DFT results

formula; functional; distance to the nearest Nb atom (at its lowest site) [Å]; height above the clean surface's outermost atom (at its lowest site) [Å]; Bader charge (at its lowest site) [e]; magnitude of its Hirshfeld spin moment (at its lowest site) [μB]
single nickel atom on the (110) face of niobium; r²SCAN+rVV10; 2.43; 1.75; -0.64; 0.00